DFT results

According to r2SCAN on r2SCAN+rVV10 geometries, reacted H2S (split into SH (on Ga) and H (on O)) on beta-Ga$_{2}$O$_{3}$ (010) (clean surface) (adsorbed at an areal density of 0.73/nm²) (remark: the surface is metastable, as it has a lower form; other products may be lower) has a ΔE$_{vac}$ relative to the adsorbate-free surface of -0.32 eV.

At the r2SCAN on r2SCAN+rVV10 geometries level, intact adsorbed MeOH on a-Si$_{3}$N$_{4}$ with 4.3 F/nm² and 4.3 NH/nm² (adsorbed at an areal density of 0.86/nm²) (remark: one small patch, and a learned potential made the glass; the surface is metastable, as it has a lower form) shows a ΔE$_{vac}$ relative to the adsorbate-free surface of -0.48 eV.

According to r2SCAN on r2SCAN+rVV10 geometries, reacted SiCl4 (split into Cl3Si (on O) and CH3Cl (with CH3 from the slab, with no bond to the surface)) on α-cristobalite SiO2(101) with 4.9 OCH3 per nm² (coverage 0.61 per nm²) (remark: other products may be lower) has a ΔE$_{vac}$ relative to the adsorbate-free surface of 0.47 eV.

At the r2SCAN on r2SCAN+rVV10 geometries level, intact adsorbed TiF4 on hydroxylated (-111) surface of monoclinic HfO$_{2}$ with 2.3 terminal and 2.3 bridging OH groups per nm² (adsorbed at an areal density of 0.76/nm²) shows a ΔE$_{vac}$ relative to the adsorbate-free surface of 0.36 eV.

At the r2SCAN on r2SCAN+rVV10 geometries level, intact adsorbed MeNH2 on bare α-Al2O3(0001) (coverage 0.73 per nm²) shows a ΔE$_{vac}$ relative to the adsorbate-free surface of -0.78 eV.